## Ag1 Al1 Au4 Zn2 in R-3m
r2SCAN results
L* value: 87
colour parameter a*: 3
CIELAB b* (+ yellow, − blue): -3
chroma C*: 4